Computed values

With r2SCAN+rVV10, we obtain for polar orthorhombic HfO₂ doped with 6.25% Sc (cation-site basis) with both compensating (1.56%) and uncompensated (3.12%) vacancies on the O sites (fully relaxed, single Hf₃₀Sc₂O₆₁ SQS) a calculated density of 10.099 g/cc and an effective polar phonon frequency ω_eff of 314 cm-1. With r2SCAN+rVV10, we obtain for wurtzite GaN with 4.17% B on the cation sublattice ((0001) film, +3% biaxial strain, one Ga₄₆B₂N₄₈ SQS) a calculated density of 5.848 g/cc, an effective polar optical phonon frequency in the plane normal to c of 510 cm-1 and an effective IR-active phonon frequency for E ∥ c of 519 cm-1. Calculations on Y,Ta-codoped polar orthorhombic Hf₀.₅Zr₀.₅O₂ (Pca2₁) with 12.5% Y and 12.5% Ta on the cation sites (fully relaxed, single Hf₁₂Zr₁₂Y₄Ta₄O₆₄ SQS) with r2SCAN+rVV10 yield a calculated density of 8.193 g/cc and an effective polar phonon frequency ω_eff of 298 cm-1. Calculations on aluminum atoms randomly occupying osmium lattice sites in Al₃Os₂ (I4/mmm) (6.0 defects per 100 lattice sites, i.e. 15% of the Os sublattice) with PBEsol yield a theoretical density of 9.86 g/cc and a volume dilatation referred to a perfect lattice of as many sites (uncertain by no less than 0.5 percentage points) of 1.8 %. With r2SCAN+rVV10, we obtain for tetragonal (P42/nmc) ZrO2 with Mg on 6.25% of the cation sites and compensating vacancies on 3.12% of the O sites (clamped to the polar phase's (111) plane at +2% biaxial strain, in its own lowest orientation, one quasi-random Zr30Mg2O62 cell) (remark: the tetragonal cell is distorted, and is tetragonal only on average) a calculated density of 5.766 g/cc and an effective polar phonon frequency ω_eff of 261 cm-1. With r2SCAN+rVV10, we obtain for polar orthorhombic (Pca21) Hf0.5Zr0.5O2 with Y on 6.25% of the cation sites, Ge on 3.12% of the cation sites and compensating vacancies on 1.56% of the O sites (stress-free, one quasi-random Zr15Hf14Y2GeO63 cell) a calculated density of 7.871 g/cc and an effective polar phonon frequency ω_eff of 293 cm-1. With rev-vdW-DF2, we obtain for crystalline Mo(C₆H₆)(CO)₃ (P21/m molecular crystal with 2 formula units in the primitive unit cell) a crystal density of 1.958 g/cc, a unique-axis length of 10.974 angstrom and a wavenumber of the lowest-lying optical phonon at the Brillouin zone center of 26 cm-1. Calculations on monoclinic (P21/c) Hf0.75Zr0.25O2 with uncompensated vacancies on 1.56% of the O sites (stress-free, one quasi-random Hf24Zr8O63 cell) with r2SCAN+rVV10 yield a calculated density of 9.092 g/cc and an effective polar phonon frequency ω_eff of 350 cm-1.